First-principles data

r²SCAN+rVV10 run on GeRu₂O₇ in Pnna, no. 52 finished: density = 6.37 g/cm³, energy above competing phases = 47 meV/atom, cohesive energy = 5.02 eV/atom
r²SCAN+U run on LaFeF₆ in P2₁/m, no. 11 finished: density = 4.72 g/cm³
r2SCAN meta-GGA run on Ba₂PF in P2₁/c, no. 14 finished: density = 4.58 g/cm³, energy above competing phases = 2 meV/atom, cohesive energy = 4.43 eV/atom
r2SCAN meta-GGA run on Ti3Ru3OsSb2 in R3m finished: density = 9.95 g/cm³, energy above competing phases = 41 meV/atom, cohesive energy = 5.77 eV/atom
r2SCAN meta-GGA run on TiIrO₄ in Cmmm, no. 65 finished: density = 7.94 g/cm³, energy above competing phases = 72 meV/atom, cohesive energy = 5.93 eV/atom, states at Fermi level = 0.38 per eV per atom
r²SCAN+rVV10 run on TiVMoSe₅ in P2₁/m, no. 11 finished: density = 6.06 g/cm³, energy above competing phases = 43 meV/atom, cohesive energy = 4.68 eV/atom, states at Fermi level = 0.29 per eV per atom
r2SCAN meta-GGA run on Li₂Au₅Al in Pbam, no. 55 finished: density = 13.44 g/cm³, energy above competing phases = -3 meV/atom, cohesive energy = 3.45 eV/atom, states at Fermi level = 0.28 per eV per atom
r2SCAN meta-GGA run on Mn4BeAlB4 in Immm finished: density = 5.43 g/cm³, cohesive energy = 4.84 eV/atom, states at Fermi level = 0.359 per eV per atom
r²SCAN+rVV10 run on BiNiO₂F in Cc, no. 9 finished: density = 8.31 g/cm³, energy above competing phases = 93 meV/atom, cohesive energy = 4.41 eV/atom
r²SCAN+U run on Mo₂O₅ (molybdenum pentoxide) in C2/m, no. 12 finished: density = 3.67 g/cm³, energy above competing phases = 55 meV/atom
r2SCAN meta-GGA run on ScCo₂Pt in P4mm, no. 99 finished: density = 10.15 g/cm³, energy above competing phases = 117 meV/atom, cohesive energy = 5.33 eV/atom, states at Fermi level = 0.65 per eV per atom
r2SCAN meta-GGA run on Ta₇B₂ in Pmc2₁, no. 26, ISPIN = 1 finished: density = 15.78 g/cm³, cohesive energy = 7.93 eV/atom, states at Fermi level = 0.704 per eV per atom
r2SCAN meta-GGA run on In₂RuTaO₈ in P2/c, no. 13 finished: density = 7.45 g/cm³, cohesive energy = 5.48 eV/atom
r²SCAN+rVV10 run on HfP (hafnium phosphide) in Fm-3m, no. 225 finished: density = 9.83 g/cm³, cohesive energy = 6.50 eV/atom, states at Fermi level = 0.398 per eV per atom; vs experimental value: HfP (hexagonal, P63/mmc): density 9.78 g/cm³ (theoretical (X-ray) density)
r2SCAN meta-GGA run on PaBN in Cmcm, no. 63 finished: density = 11.70 g/cm³, cohesive energy = 7.13 eV/atom, states at Fermi level = 0.66 per eV per atom
r²SCAN+rVV10 run on SnSbTe in P-3m1, no. 164 finished: density = 6.26 g/cm³, energy above competing phases = 36 meV/atom, cohesive energy = 3.07 eV/atom, states at Fermi level = 0.09 per eV per atom